YCrFeCoC [Pmmm], -3% biaxial strain in the (001) plane | PET-OMat-S (machine-learned potential) | volume per atom 12 Å³ per atom
Ge$_5$Sn$_7$ [Cm] | r²SCAN | volume per atom 24 Å³ per atom
Nb$_2$Ni$_2$Zn$_3$ [C2/m], -1% uniaxial strain along [010] | r²SCAN | volume per atom 14 Å³ per atom
In3Al2N2As3 [Imm2] | PET-MAD-S 1.6+D3(BJ) (machine-learned potential) | volume per atom 20 Å³ per atom
NbGeW<sub>2</sub>Si<sub>2</sub> [Amm2] | PET-OMAD-S (machine-learned potential) | volume per atom 15 Å³ per atom
Fe$_5$Ga$_6$Mn [Immm] | PET-OMat-S (machine-learned potential) (remark: not the ground state) | volume per atom 13 Å³ per atom
orthorhombic Cd4SeSTe2 [Aem2] | Stillinger-Weber (force field) | volume per atom 30 Å³ per atom
AlN$_2$Ti$_7$ [Fm$\bar{3}$m] | AM05 | volume per atom 14 Å³ per atom
RuPd3Pt2Si3 [Amm2] | PET-OMat-S (machine-learned potential) | volume per atom 15 Å³ per atom
F$_4$HLi$_5$ [R$\bar{3}$m] | r²SCAN | volume per atom 8 Å³ per atom
ordered Ge$_{1.5}$Si$_{1.5}$C$_2$ [Imm2] | PBEsol | volume per atom 13 Å³ per atom
Cu<sub>2</sub>InBSe<sub>4</sub> [Ama2] | r²SCAN | volume per atom 21 Å³ per atom